DFT results

We ran derived from displacements and Berry phases for the dielectric response (r2SCAN+U) on trirutile cobalt(II) tantalate and found that its lowest polar vibration is 191 cm⁻¹.
We ran DFT-HSE06 on Rb2Tl12Te7 [P-6, no. 174] and found that its energy of formation is -0.4 eV per atom.
We ran DFT-r2SCAN on Sc2SiSe [I4_1/amd, no. 141] (temperature: 600) and found that its share of the heat-carrying phonons' scattering that is by four-phonon collisions at 600 K by the Boltzmann equation in r2SCAN is 16.1 % and its free path beyond which half of the heat is carried at 600 K by the Boltzmann equation in r2SCAN is 15.9 nm.
We ran rev-vdW-DF2 on Pb2Sn2As3 [R-3m] and found that its energy of formation is -0.1 eV per atom.
When ScBC(0001) surface [P6_3/mmc, no. 194] is calculated with DFT-r2SCAN, the work function is 3.8 eV.
We ran Boltzmann equation in r2SCAN+U on KNiAsO4 [R-3, no. 148] and found that its share of the lattice thermal conductivity that is tunnelling between modes at 300 K by the Boltzmann equation in r2SCAN+U is 4.85 % and its mean width of the phonons, as a share of their frequency, in r2SCAN+U at 300 K is 1.9 %.
When the (101) surface of ZnAl2Te4 [I-4] is calculated with DFT-r2SCAN (remark: may be polar), the surface energy is 0.4 J/m².
We ran DFT-HSE06 on chalcopyrite copper thiogallate [I-42d, no. 122] and found that its calculated least direct gap is 2.15 eV and its calculated band gap with spin-orbit coupling is 2.14 eV. In experiments on CuGaS2 (I-42d), the band gap is 2.43 eV and the band gap is 2.49 eV.
When LaCu3Cr4O12 [Im-3] is calculated with r2SCANh, the band gap by r2SCANh is 1.24 eV and the excess of the least direct gap over the band gap by r2SCANh is 0.15 eV.
When TlCa2IrO6 [C2/m, no. 12] is calculated with DFT-r2SCAN, the energy of formation is -1.8 eV per atom.
When Sc2GeSe [R-3m] is calculated with r2SCAN+rVV10, the density is 4.85 g/cm³, the energy above competing phases is 6 meV/atom, the cohesive energy is 5.24 eV/atom and the states at Fermi level is 0.15 per eV per atom.
We ran r2SCAN+rVV10, from the Fermi surface on Sb3Se2 [R-3m, no. 166] and found that its mean plasma frequency is 4.13 eV.